DFT results

[GGA-PBEsol] chalcopyrite CuInTe₂, (100) plane strained biaxially by +1.5%, remaining dimensions unchanged: strain energy per atom = 4.113 meV/atom, average of the two in-plane principal stresses (tension taken as positive) = 1.516 GPa
[r²SCAN] ordered Sn₀.₃₇₅Ge₀.₆₂₅ (P3m1), at p = 2 GPa: atomic volume = 26 Å3/atom
[SevenNet-l3i5 (machine-learned potential)] TaAlN₂ (P3̄m1): atomic volume = 10 Å3/atom
[MACE-MPA-0 (machine-learned potential)] Cs₂AuAsI₆ (P4/mmm): atomic volume = 43 Å3/atom
[LDA] WNb3Se4Te4 (P3m1) (remark: doubtful): density of electronic states g(E) within roughly 0.4 eV on either side of the Fermi level = 0.646 states/eV per atom
[GGA-PBEsol] CdAg₂Sn (Fm3̄m), fixed ZnAg₂Sn cell: avg. NN distance r_NN = 2.873 angstrom, mean Cd-site bond distance (CN = 8) = 2.873 angstrom
[PBE+U] Cs3Mn2ZnF9 (P63/mmc): total magnetic moment per atom = 0.0 μ_B/atom
[WC] rock-salt VC (Fm3̄m): elastic modulus C44 = 197.2 GPa, isotropic Poisson ratio (VRH) = 0.218, aggregate compressional wave velocity V_P = 10.27 km s⁻¹, v_t (polycrystal) = 6.162 km s⁻¹, θ_D from elastic constants = 983.9 K; vs measured: Poisson's ratio = 0.22 (cubic)
[LDA] 1T-TiSe₂, -2.4% biaxial strain parallel to (0001): density of electronic states g(E) within roughly 0.2 eV on either side of the Fermi level = 0.345 states/eV per atom, Fermi-surface average of v_F = 4.673 10⁵ m/s, strain energy per atom = 10.80 meV/atom, average of the two in-plane principal stresses (tension taken as positive) = -3.733 GPa
[GGA-PBEsol] K2ThF6 (P-62m): elastic modulus C33 = 130.7 GPa, elastic modulus C44 = 15.03 GPa, isotropic Poisson ratio (VRH) = 0.312, aggregate compressional wave velocity V_P = 3.842 km s⁻¹, v_t (polycrystal) = 2.010 km s⁻¹, θ_D from elastic constants = 267.3 K
[GGA-PBEsol] YScN₂ (C2/m), R3̄m ordering: unit-cell parameter a = 10.95 angstrom, unit-cell parameter b = 3.301 angstrom, lattice constant c = 5.719 angstrom, density = 5.283 g cm⁻³, avg. NN distance r_NN = 2.313 angstrom
[GGA-PBE] B2 CoSi, (111) plane strained biaxially by +3.6%, remaining dimensions unchanged: lowest optical-branch frequency at the BZ center (negative for an imaginary mode) = 185.0 1/cm